First-principles data

[DFT-PBEsol] InGaZnO₄ (amorphous, surface OH: 6.9 nm⁻²), band of the Ga-O stretch of O bonded to Ga, Hf, In and Zn (mixed with the Zn-O stretch of O bonded to Ga, Hf, In and Zn; one mode per cell) at the reacting site after the step O-HfCl3* + H2O → O-HfCl2(OH)* + HCl (earlier: HfCl4 binds at O-H and loses Cl as HCl), in-plane cell area of 1.2 nm² (remark: such values missed their lab check in r2SCAN+rVV10; one small patch, and a learned potential made the glass; other bonds also changed, which the equation doesn't show; the product may have lower forms): ν̃_harm = 587 1/cm
[DFT-PBEsol] α-cristobalite SiO₂(101) with a single-silanol density of 4.9 nm⁻², band of the Si-O stretch of OH bonded to Hf and Si (one mode per cell) at the reacting site after the step O-HfI3* + H2O → O-HfI2(OH)* + HI (earlier: HfI4 binds at O-H and loses I as HI), in-plane cell area of 1.6 nm² (remark: such values missed their lab check in r2SCAN+rVV10; the product may have lower forms; less sure, as it couples to atoms that were held): ν̃_harm = 799 1/cm
[DFT (r2SCAN)] zinc-blende ZnS [F4̄3m, cubic], (Vac_S–Hᵢ) defect complex, charge -1, atom: Zn with 3 S at 2.43 to 2.69 Å and 1 Zn at 2.44 Å, 1.9 Å from the defect (remark: the vacancy's electrons may be shared out unevenly): net Bader charge on Zn in the ground state = 0.52 e, Bader charge difference Δq of Zn (defective minus pristine crystal) = -0.42 e
[r²SCAN+rVV10] H-terminated Si(100)-(2×1) (one H per dimer atom), band of the skeletal bend at Si bonded to C, two O and Si (mixed with the motion of the slab's own bonds; the 3rd highest in wavenumber of 3 such; one mode per cell) at the reacting site after the step Si-H* + SiPh(OMe)3 → Si-SiPh(OMe)2* + MeOH, in-plane cell area of 1.2 nm² (remark: the product may have lower forms; less sure, as it couples to atoms that were held): ν̃_harm = 310 1/cm, harmonic wavenumber ν̃ of the deuterated analogue (D instead of H) = 298 1/cm
[HSE06 + transition-state theory with a kT/h prefactor] nitrogen vacancy (V_N) in the vicinity of the Al₂O₃/Al₀.₂₅Ga₀.₇₅N(0001) interface, 0.9 Å into the Al0.25Ga0.75N from interface 2, the N face, (000-1), of Al0.25Ga0.75N against Al2O3, total charge +2, reaction: H in the N vacancy → the vacancy + H on a nearby anion (remark: one path at one site in one model; not checked against measurements): log10(k_forward [s⁻¹]), ZPE included, at 125 °C = -11.6, log10(k_forward [s⁻¹]), ZPE included, at 400 °C = -1.3
[rev-vdW-DF2//r²SCAN+rVV10] (0001) surface of β-Si₃N₄ covered with NH₂ (6.0 nm⁻²) and NH (6.0 nm⁻²), reaction N-AlMeCl* + N2H4 → N-AlCl(NHNH2)* + CH4 (co-reactant's ligand exchange; following N-H* + AlMe2Cl → N-AlMeCl* + CH4; the grafted Al is bonded to one N and two NH2 of the surface), in-plane supercell area of 1.50 nm² (remark: r2SCAN+rVV10 missed its lab check on barriers): energy barrier relative to the adsorbed reactants = 1.37 eV, ETS relative to the separated reactants = 0.83 eV, ΔE‡_rev (adsorbed products → TS) = 1.67 eV
[ωB97M-V/C-PCM//B3LYP-D4] aqueous cleavage of the Si-O bond of Si(OH)3-OAs(OH)2 (a cluster model of arsenic-doped oxide) by two HF, associative reaction path, 1 M etchant as a preformed complex, 3 added explicit waters (remark: this method missed its lab check; the change with temperature is unreliable): log10(k_Eyring/s⁻¹) per bond at 80 °C with 1 mol/L pre-associated etchant = 3.3
[HSE06 + transition-state theory with r²SCAN prefactors] an interstitial N2 molecule in amorphous In-Zn oxide (In:Zn = 1:1), mean over sites beside voids (remark: a learned potential made the glass; not checked against measurements; a lower hop is often missed; one hop doesn't show how mobile it is): decimal logarithm of the lowest-barrier N₂ hopping rate per second at 100 °C, charge 0 = -8.6, decimal logarithm of the lowest-barrier N₂ hopping rate per second at 250 °C, charge 0 = -2.4, decimal logarithm of the lowest-barrier N₂ hopping rate per second at 400 °C, charge 0 = 1.0
[LAK + Landauer transport] interstitial C at the (101) twin boundary of C54-TiSi₂, solute loading 2.49 atoms nm⁻², a the shortest axis, c the longest (remark: the same calculation in r2SCAN missed its lab check on pure metals' clean boundaries; may not be converged): excess specific resistance relative to the clean boundary = 0.426 fΩ m², area-normalized resistance = 1.39 fΩ m², average reflection probability R = 47.4 %, Landauer conductance per unit cross-sectional area = 0.3406 ×10¹⁵ S/m²
[PBEsol ΔSCF on r²SCAN geometries] zinc-blende GaAs [F-43m], Cu on Ga's site next to interstitial Li, charge -1, atom: Li with 1 Cu at 2.38 Å, 3 Ga at 2.64 Å and 6 As at 2.69 to 2.91 Å, part of the defect (remark: such values missed their lab check, which had only other elements; one k-point can split like atoms by about 0.3 eV; less sure, as charge may have moved towards the hole): Li 1s core-level shift with respect to Li_Ga in the -2 charge state = 2.15 eV
[rev-vdW-DF2] transition state for diffusion of F into the Al-terminated γ-TiAl(110) surface, indices of the four-atom cell, the most weakly bound atom of an adsorbed layer of 4.4 F atoms/nm² (3 per cell), with the others left on the surface, between its most stable site on the surface and that up to 2.15 Å deep (remark: the saddle leads to a state with another adatom moved): smaller of the two fluorine normal-mode frequencies transverse to the reaction path with the host immobilized = 236 1/cm, higher of the two F vibrational frequencies perpendicular to the path (host atoms fixed) = 518 1/cm
[DFT (r2SCAN)] zirconium at the [11̄0] tilt Σ3 (112) symmetric coincidence-site-lattice grain boundary in BCC W, 1 solute atom per 0.74 nm² (remark: only its sign was checked against measurements): Rice-Wang change in work of separation per solute atom, solute at its most stable site on either fracture surface (negative if embrittling) = -1.47 eV, work of separation with solute minus that without, per area (solute at the most stable site of either fracture surface) = -0.32 J/m2
[r²SCAN+rVV10 + transition-state theory with a kT/h prefactor] SiO₂ on strained Si₀.₅Ge₀.₅(001), lattice-matched in-plane to Si, Si dangling bond (backed by two Si and one Ge, a centre of the Pb family) near the interface, 0.9 Å into the Si0.5Ge0.5 from interface 1, total charge 0, reaction: Si-H + H′2 → Si-H′ + HH′ (remark: one path at one site in one model; the same calculation in HSE06 missed its lab check): log10(k_forward [s⁻¹]), ZPE included, at 125 °C = -17.9, log10(k_forward [s⁻¹]), ZPE included, at 400 °C = -5.1
[LAK on r²SCAN geometries] Ge (Fd-3m) with V on 0.781% of the Ge sites (3.4×10²⁰ cm⁻³), periodic array of neutral dopants, at the undoped r2SCAN lattice, no spin-orbit coupling, conduction band edge taken at L (remark: the same calculation in HSE06 missed its lab check): doping-induced increase in optical bandgap = 0.391 eV, hole effective mass from the plasma frequency = 0.322 m0, Drude plasma frequency = 1.21 eV
[DFT (r2SCAN)] amorphous In-Ga mixed oxide with a molar In-to-Ga ratio of 2:1, Ga atom (bonded to 6 O; 3.56 Å from the defect) at an O vacancy holding one H (charge -1; as H on metal; the missing O was bonded to 2 In and 2 Ga; nearest metals In at 1.6 Å, In at 2.0 Å, Ga at 2.2 Å, Ga at 3.0 Å and Ga at 3.3 Å) (remark: not checked against measurements; a learned potential made the glass; it may ionize in a larger cell; metals trap two of the electrons, and in HSE06 such forms are almost never as stable as charge +1; includes a lasting rearrangement of the glass; without the cell's charged background, about 0.2 eV higher per unit of positive charge; with the core hole its sign may differ): initial-state ΔBE(Ga 1s) vs. the Ga mean in the defect-free film = 0.01 eV, initial-state gallium 1s core-electron binding energy minus that of the same atom without the defect = -0.10 eV
[RPBE] a single Co adatom on Mg(0001) (remark: the same calculation in r2SCAN+rVV10 missed its lab check on barriers; may be too low, as the atom has already sunk at this saddle): energy barrier for the exchange mechanism with a surface atom = 0.406 eV